DFT results

Td-tungsten(IV) telluride, two-dimensional structure, 2-layer slab | DFT (LDA) (remark: doubtful: the average over energy may be far from the value at the Fermi level itself, and can even change the other way) | N(E) within ~0.2 eV of E$_F$ 0.200 states/eV per atom
Sr$_4$Sc$_2$TaNbO$_{12}$ (space group I4/mmm) | DFT (PBEsol) | volumetric mass density 5.717 g cm⁻³ | mean nearest-neighbor separation 2.126 Å | lattice parameter a 5.695 Å | unit-cell edge length c 16.23 Å | mean nearest-neighbour (NN) distance of tantalum for a coordination number of 6 1.991 Å | mean nearest-neighbour (NN) distance of niobium for a coordination number of 6 1.984 Å